Crystal; Space group; Case; Functional; Remark; Result
Nb₂MoSi₂; P4/mbm, no. 127; tungsten-on-molybdenum substitution (WMo), 1 out of 6; PBEsol; -; DOS within ~0.4 eV of EF 0.624 states/eV per atom
ordered Mg₀.₅Hg₀.₅S; Pna2₁, no. 33; (010) facet, 4.1 Å thick film; HSE06; -; electron affinity 3.48 eV
MgCo₂Sn; P4/mmm, no. 123; gallium-on-tin substitution (GaSn), 1 out of 8; PBEsol+DMFT; -; "largest screened d-shell local moment in the paramagnetic phase 0.251 μB; instantaneous d-shell moment (maximum over sites) 1.352 μB"
LaGe₅; Immm, no. 71; neutral lanthanum monovacancy (VLa), supercell size: 24 atoms; PBEsol; -; DOS within ~0.4 eV of EF 0.450 states/eV per atom
Ag₂BiSbSe₄; Imma, no. 74; (110) facet, 14.3 Å thick film; SG4; -; electron affinity 3.99 eV
ZrGe₃; -; (001)-oriented slab, about 10 Å thick, with hafnium in place of the outermost zirconium; LDA; doubtful; DOS within ~0.2 eV of EF 0.429 states/eV per atom
Sc₂N; P6₃mc, no. 186; (112̄0) facet, 6.4 Å thick film; HISS; -; computed band gap 0.00 eV
SrSiH₆; R3̄m, no. 166; -; revM06; -; computed band gap 4.69 eV
Bi₃InTe₆; Cmc2₁, no. 36; (110) facet, 9.6 Å thick film; revTPSS; -; ionization energy 5.47 eV
Ta2TiC3; P-3m1; Si substituting for C (site 4 of 4), 1 in 24; r2SCAN; -; "length of lattice vector a 3.151 Å; lattice parameter c 15.42 Å; mean dopant–neighbour distance over the 6 closest atoms 2.403 Å; per-atom volume change ΔV/V0 2.177 %"
RhAu₂Zn₃; P4/mmm, no. 123; (110) facet, 4.3 Å thick film; GAM; -; workfunction 4.42 eV
ordered GeSe₀.₅Te₀.₅; Pmc2₁, no. 26; two-dimensional (2D) nanosheet, number of layers: 1; rev-vdW-DF2; -; electron affinity 3.66 eV